First-principles data

[DFT-r2SCAN] single N-for-O substitution in a low-density model of amorphous InGaZnO4 at 5.24 g/cm³, at an O site with original Zn–O bonds of 1.99 and 2.00 Å and In–O bonds of 2.05 and 2.16 Å (remark: a learned potential made the glass; not checked against measurements, and a related check on crystals missed; a single hole may be bound too weakly; one site in one model): effective correlation energy U = 0.36 eV
[ωB97M-V/C-PCM//B3LYP-D4] neutral aqueous hydrolysis of Si(CH3)2(NH2)–NHSiH3 (a cluster mimicking SiCN) at the Si–N bond, direct reaction in pure water with 3 more waters included explicitly, no intermediate adduct (remark: this method missed its lab check; the change with temperature is unreliable; a lower path may exist; ωB97M-V's Si-N barriers are far below those from measured etch rates): log10 k (Eyring, per bond, k in s⁻¹, 80 °C, pure water) = -8.0, log10 k (Eyring, per bond, k in s⁻¹, 160 °C, pure water) = -5.8
[PBEsol on r²SCAN geometries] an extra Ir atom in amorphous Pd80Si20, relaxed from the largest voids, mean over sites (remark: not checked against measurements; a learned potential made the glass; some hops end in hardly any well): E_sol(TS) of the lowest-barrier hop, ref. bulk Ir = 2.22 eV
[harmonic transition-state theory on RPBE//rev-vdW-DF2] elementary step TiF4(ads) + Al(ads) → TiF3(ads) + AlF(ads) on the Al-terminated (110) surface of Al3Ti (remark: the saddle is only one stage's, and another may be higher; DFT didn't follow the whole path): log10 of the forward reaction rate per site in s⁻¹ at unit coverages and 200 °C = 3.7, log10 of the forward reaction rate per site in s⁻¹ at unit coverages and 300 °C = 5.4, log10 of the forward reaction rate per site in s⁻¹ at unit coverages and 400 °C = 6.5, log10 of the reverse rate constant in s⁻¹ at 300 °C, per site at unit coverages = 7.5
[CCSD(T)//ωB97X-D3(BJ)] the gas-phase dissociative ionization e⁻ + WO(OMe)2 → WO(OMe) + OCH3⁺ (rearranged) + 2 e⁻ (remark: not checked against measurements): thermodynamic energy threshold E_thr at 0 K = 12.12 eV
[transition-state theory on r²SCAN+rVV10] W(110) with a (2×1) array of threefold-coordinated O adatoms at a coverage of 0.5 ML, tetrakis(ethylmethylamido)hafnium adsorbed, lateral cell area 1.13 nm², under 10 Pa of gas (remark: not checked against measurements; crowded by its periodic images): log10 of the fractional coverage of physisorbed or chemisorbed intact molecules in equilibrium with the gas at 250 °C, not counting reactions = 0.0
[r²SCAN+rVV10] wurtzite Al0.67Sc0.33N doped with 16.7% Ga on the cation sites, (0001) growth plane, -1% biaxial strain, disorder represented by a single quasi-random Al24Sc16Ga8N48 supercell (remark: not checked against measurements): ε_⊥^S (static, E ⊥ c) = 9.61, static k value along c at fixed strain = 12.32
[r²SCAN+rVV10//rev-vdW-DF2] elementary step N2H4* → NH2NH* + H* over Mo(110) in the presence of 1.1 adsorbed PhEt molecules per nm², 1.75 nm² cell, PhEt: ethylbenzene (remark: not checked against measurements): ΔE of reaction with adsorbates at infinite separation = -1.40 eV